LDA run on cesium rubidium bromide (CsRb3Br4) in Pm-3m, No. 221 finished: energy relative to the composition-weighted average of RbBr and CsBr in their Fm-3m forms = 10.25 meV/atom